Computed values

Crystal; Space group; Case; Functional; Remark; Result
layered hexagonal (held flat) GaN with Zn on 16.7% of the cation sites and Ti on 16.7% of the cation sites; -; clamped to the wurtzite phase's (0001) plane at 0% biaxial strain, one quasi-random Ga32Zn8Ti8N48 cell; DFT-r2SCAN; not checked against measurements; "lattice constant a 3.217 Å; lattice constant c 4.955 Å"
diamond (C); -; substitutional magnesium dopant adjacent to a substitutional silicon dopant, charge -1, spin 1/2, about Cs symmetry, nucleus: C with 2 C at 1.44 to 1.45 Å, 1 Mg at 1.80 Å and 1 Si at 1.94 Å, with the most spin; PBEsol on HSE06 geometries; -; "isotropic ¹³C hyperfine coupling a 78.1 MHz; axial ¹³C hyperfine coupling b (A∥ = a + 2b) 46.2 MHz; net spin on the atom (in its Voronoi cell) 0.385 electrons"
gas-phase formation of W(CH3)4Cl2 and CH4 from W(CH3)5Cl and HCl by protonolysis; -; -; transition-state theory with Eckart tunneling on ωB97M-V//ωB97X-D3(BJ); this method missed its lab check on rates; "log10 of the rate constant in cm³ molecule⁻¹ s⁻¹ (100 °C, high-pressure limit) -20.7; log10 of the rate constant in cm³ molecule⁻¹ s⁻¹ (200 °C, high-pressure limit) -19.4; log10 of the rate constant in cm³ molecule⁻¹ s⁻¹ (300 °C, high-pressure limit) -18.5; log10 of the rate constant in cm³ molecule⁻¹ s⁻¹ (400 °C, high-pressure limit) -17.8"
VC; Fm-3m; tensile loading in the [111] direction, uniaxial stress state; RPBE; past the first instability in r2SCAN; "true tensile stress (at 25% tensile strain) 70.0 GPa; true tensile stress (at 27.5% tensile strain) 72.6 GPa; true tensile stress (at 30% tensile strain) 74.5 GPa; true tensile stress (at 32.5% tensile strain) 75.8 GPa; true tensile stress (at 35% tensile strain) 76.3 GPa; true tensile stress (at 37.5% tensile strain) 75.6 GPa"